At the LDA level, a bilayer of H-MoSTe (S-Mo-Te from the bottom) on H-MoSTe (Te-Mo-S from the bottom) in AbA CbC stacking (bottom-up stacking notation, uppercase anions) (remark: not checked against measurements; rough, as the gap is nearly or fully closed) shows an energy relative to AbA BaB stacking of -13.93 meV per unit cell, an interlayer gap Δz between the interfacial atomic planes of 2.655 Å, a frequency of the shearing vibration between rigid layers of 24.7 cm^-1 and a layer-breathing phonon frequency with the layers treated as rigid of 29.5 cm^-1.
According to optB86b-vdW, a bilayer of H-WSTe (S-W-Te from the bottom) in AbA CbC stacking (sites lettered from the bottom, anions in capitals) (remark: not checked against measurements; sensitive to the choice of valence shells) has an energy relative to AbA BaB stacking of 28.31 meV per unit cell and an interlayer gap Δz between the interfacial atomic planes of 3.361 Å.